pristine W(110), methoxo(methyl)bis(methylcyclopentadienyl)hafnium adsorbed on a full inhibitor layer of acetylacetone (enol) (bound by Hacac → C5H7O2* + ½ H2; 2.7 per nm²), less one molecule per cell,, in-plane cell area 1.48 nm² | rev-vdW-DF2//r2SCAN+rVV10 (remark: not checked against measurements) | molecular E_ads, negative for exothermic adsorption: -1.35 eV
amorphous TiO2 with 4.1 OH per nm², tetrakis(dimethylamido)hafnium adsorbed on a full inhibitor layer of trimethoxy(propyl)silane (bound by Si(nPr)(OMe)3 + H* → SiC5H13O2* + CH4O; 2.0 per nm²), 1.46 nm² cell | optB88-vdW//r2SCAN+rVV10 (remark: not checked against measurements; one patch of a glass that a learned potential made) | molecular E_ads, negative for exothermic adsorption: -1.22 eV
amorphous SiO₂ film surface with an areal OH density of 4.1/nm², bis(tert-butylimido)bis(dimethylamido)molybdenum adsorbed on a full inhibitor layer of bis(dimethylamino)dimethylsilane (bound by SiMe2(NMe2)2 + H* → SiC4H12N* + C2H7N; 2.1 per nm²), in-plane cell area 1.45 nm² | optB88-vdW//r2SCAN+rVV10 (remark: not checked against measurements; one patch of a glass that a learned potential made; the slab has a lower form) | molecular E_ads, negative for exothermic adsorption: -1.14 eV
pristine Mo(110), Mo(CO)6 adsorbed on a full inhibitor layer of methanethiol (bound by MeSH → CH3S* + ½ H2; 7.8 per nm²), in-plane cell area 1.54 nm² | r2SCAN+rVV10 (remark: not checked against measurements) | molecular E_ads, negative for exothermic adsorption: -0.46 eV
bare TiN(100), diethyl sulfide adsorbed, 1.16 nm² cell | RPBE//r2SCAN+rVV10 (remark: not checked against measurements) | molecular E_ads, negative for exothermic adsorption: 0.05 eV
β-Si₃N₄(0001) with mixed OH/NH termination (6.0 and 6.0 groups per nm², respectively), MoO2Cl2 adsorbed on a full inhibitor layer of (dimethylamino)trimethylsilane (bound by SiMe3(NMe2) + H* → SiC3H9* + C2H7N; 2.0 per nm²), in-plane cell area 1.50 nm² | rev-vdW-DF2//r2SCAN+rVV10 (remark: not checked against measurements; the slab has a lower form) | molecular E_ads, negative for exothermic adsorption: -0.29 eV
amorphous Ta2O5 with 4.7 OH per nm², tetrakis(dimethylamido)hafnium adsorbed on a full inhibitor layer of (dimethylamino)trimethylsilane (bound by SiMe3(NMe2) + H* → SiC3H9* + C2H7N; 3.9 per nm²), 1.27 nm² cell | ωB97M-V//r2SCAN+rVV10 (remark: not checked against measurements; one patch of a glass that a learned potential made; the slab has a lower form) | molecular E_ads, negative for exothermic adsorption: -0.81 eV
pristine Co(0001), bis(cyclopentadienyl)dihydridomolybdenum adsorbed, in-plane cell area 0.84 nm² | RPBE//r2SCAN+rVV10 (remark: not checked against measurements; crowded by its periodic images; the adsorbed molecule has a nearly broken bond) | molecular E_ads, negative for exothermic adsorption: 0.26 eV
bare Cu(111), tetrakis(dimethylamido)hafnium adsorbed on a full inhibitor layer of thiophene (bound by thiophene → C4H3S* + ½ H2; 4.7 per nm²), less one molecule per cell,, 1.48 nm² cell | optB88-vdW//r2SCAN+rVV10 (remark: not checked against measurements) | molecular E_ads, negative for exothermic adsorption: -1.01 eV
amorphous HfO₂ film surface with an areal OH density of 6.7/nm², tetrakis(ethylmethylamido)hafnium adsorbed on a full inhibitor layer of butylphosphonic acid (bound by BuPO3H2 + OH* → PC4H10O3* + H2O; 3.3 per nm²), in-plane cell area 1.19 nm² | r2SCAN+rVV10 (remark: not checked against measurements; one patch of a glass that a learned potential made) | molecular E_ads, negative for exothermic adsorption: -0.80 eV
hydroxylated m-ZrO₂(1̄11) with 4.5 × 10¹⁴ bridging OH/cm², HfCl4 adsorbed on a full inhibitor layer of butylphosphonic acid (bound by BuPO3H2 + OH* → PC4H10O3* + H2O; 4.5 per nm²), less one molecule per cell,, in-plane cell area 1.33 nm² | ωB97M-V//r2SCAN+rVV10 (remark: not checked against measurements; a better pose may have been missed; includes a rearrangement of the surface; the reference layer relaxed to a lower form) | molecular E_ads, negative for exothermic adsorption: -0.52 eV
bare TiSi₂(001) in the C54 phase, bis(acetylacetonato)dicarbonylruthenium adsorbed, in-plane cell area 1.57 nm² | rev-vdW-DF2//r2SCAN+rVV10 (remark: not checked against measurements; a lower, reacted state exists; includes a rearrangement of the surface; the adsorbed molecule has a nearly broken bond; the slab has a lower form) | molecular E_ads, negative for exothermic adsorption: -4.26 eV
bare Ru(0001), tetrakis(tert-butoxo)hafnium adsorbed on a full inhibitor layer of butylphosphonic acid (bound by BuPO3H2 → PC4H10O3* + ½ H2; 5.7 per nm²), 1.57 nm² cell | optB88-vdW//r2SCAN+rVV10 (remark: not checked against measurements; the reference layer relaxed to a lower form) | molecular E_ads, negative for exothermic adsorption: -1.10 eV
amorphous Al₂O₃ film surface with an areal OH density of 7.2/nm², C6H6 adsorbed, in-plane cell area 1.11 nm² | r2SCAN+rVV10 (remark: not checked against measurements; includes a surface proton's move; one patch of a glass that a learned potential made; the slab has a lower form) | molecular E_ads, negative for exothermic adsorption: -0.68 eV
Ge(100) (2×1) reconstructed surface with every dimer atom capped by one H, SnCl4 adsorbed, in-plane cell area 1.28 nm² | rev-vdW-DF2//r2SCAN+rVV10 (remark: not checked against measurements) | molecular E_ads, negative for exothermic adsorption: -0.37 eV
OH-covered Cu₂O(100) (5.6 bridging OH per nm²), a model for native Cu oxide, HfCl4 adsorbed on a full inhibitor layer of aniline (bound by aniline + OH* → C6H6N* + H2O; 4.2 per nm²), less one molecule per cell,, in-plane cell area 1.43 nm² | optB88-vdW//r2SCAN+rVV10 (remark: not checked against measurements) | molecular E_ads, negative for exothermic adsorption: -1.24 eV
pristine Pt(111), HfCl4 adsorbed on a full inhibitor layer of acetylacetone (enol) (bound by Hacac → C5H7O2* + ½ H2; 2.4 per nm²), in-plane cell area 1.67 nm² | optB88-vdW//r2SCAN+rVV10 (remark: not checked against measurements) | molecular E_ads, negative for exothermic adsorption: -1.00 eV
Mo native oxide, modeled as a-MoO₃ with 4.1 OH/nm², tricarbonyl(trimethylenemethane)ruthenium adsorbed on a full inhibitor layer of 3-hexyne (bound by hexyne + H* → C6H11*; 2.7 per nm²), in-plane cell area 1.46 nm² | HSE06-D3(BJ)//r2SCAN+rVV10 (remark: not checked against measurements; one patch of a glass that a learned potential made) | molecular E_ads, negative for exothermic adsorption: -0.56 eV